Calculated properties

Calculations on the (1-10) face of Te₂O₃F₂ (P-1) (terminated by O over O and TeF) with r2SCAN+rVV10 yield an onset of empty surface states below the bulk CB edge of 0.14 eV and an average surface stress (fxx + fyy)/2 (positive in tension) of -0.1 N/m.
Calculations on the (001) face of barium lanthanum molybdenum oxide (Ba₂LaMoO₆) (C2/m) (terminated by half a plane of La over O) with r2SCAN+U (remark: The ionisation energy lies outside the usual range, so it may be wrong) yield an onset of empty surface states below the bulk CB edge of 0.30 eV and an average surface stress (fxx + fyy)/2 (positive in tension) of 0.6 N/m.
With r2SCAN+U, we obtain for the (01-15) surface of BaCo2(PO4)2 (R-3) (ending in O over O) an onset of empty surface states below the bulk CB edge of 0.23 eV and an average surface stress (fxx + fyy)/2 (positive in tension) of 0.8 N/m.
With r²SCAN, we obtain for the (11-20) face of strontium lanthanum rhodium oxide (Sr₃LaRhO₆) (R-3c) (terminated by 2 Sr over 2 O) an onset of empty surface states below the bulk CB edge of 0.24 eV and an average surface stress (fxx + fyy)/2 (positive in tension) of 0.4 N/m.
Calculations on the (010) face of double perovskite La₂MgPtO₆ (terminated by 2 O over La) with r²SCAN yield an onset of empty surface states below the bulk CB edge of 1.72 eV and an average surface stress (fxx + fyy)/2 (positive in tension) of 0.5 N/m.
Calculations on the (110) surface of Sr5As2OS (P4/mmm) (ending in half a plane of Sr over Sr3As2OS) with r2SCAN+rVV10 yield an onset of empty surface states below the bulk CB edge of 0.25 eV and an average surface stress (fxx + fyy)/2 (positive in tension) of 0.8 N/m.
With r²SCAN, we obtain for the (110) face of yttrium aluminum oxide (Y₃AlO₆) (Cmc2₁) (terminated by O over Y, O and Al) an onset of empty surface states below the bulk CB edge of 0.99 eV and an average surface stress (fxx + fyy)/2 (positive in tension) of 0.2 N/m.
Calculations on the (010) face of lithium strontium iron nitride (LiSr₂Fe₂N₃) (C2/c) (terminated by 2 Sr over N) with r²SCAN yield an onset of empty surface states below the bulk CB edge of 0.39 eV and an average surface stress (fxx + fyy)/2 (positive in tension) of 0.7 N/m.